First-principles data

crystal & space group & experiment & method & result \\
\hline
rhombohedral MnTa & R$\bar{3}$m, #166 & - & r2SCAN & maximum local magnetic moment 2.92 Bohr magnetons; magnetisation μ$_{0M}$ 0.11 T; abs((N_↑ − N_↓)/(N_↑ + N_↓)) at E$_{F}$ 16 % \\
orthorhombic ReMoB & Fmmm, #69 & - & r2SCAN & mass of Fe taken up in step 1 relative to initial sample mass 8.3 % \\
orthorhombic MnCdO$_{3}$ & Pnma, #62 & - & r2SCAN & V/N 10.2 Å^3/atom \\
monoclinic RhOF & P2$_{1}$/c, #14 & - & r2SCAN & V/N 11.1 Å^3/atom \\
NbP2 & C2/m & - & r2SCAN & magnetic moment per atom 0.00 μ_B/atom \\
alpha-Ti & P63/mmc & density = 4.51 g/cm³ (α, hexagonal close-packed, 298 K), cohesive energy = 4.85 eV per atom (tabulated as surface binding energy, taken equal to cohesive energy) & PBE & calculated density 4.57 g/cm³; energy above the lowest-energy combination of other phases 5 meV/atom; cohesive energy (E$_{coh}$) 5.28 eV atom⁻¹; DOS at E$_{F}$ 0.97 per eV per atom \\
AlMoCl6 & P-31m & - & r2SCAN+rVV10 & maximum local magnetic moment 1.92 Bohr magnetons; magnetisation μ$_{0M}$ 0.00 T; energy of the lowest non-ferromagnetic order relative to the ferromagnetic state -163 meV per magnetic atom \\
monoclinic TiAgF$_{6}$ & P2$_{1}$/c, #14 & - & r2SCAN+U & calculated density 4.17 g/cm³; energy above the lowest-energy combination of other phases 68 meV/atom \\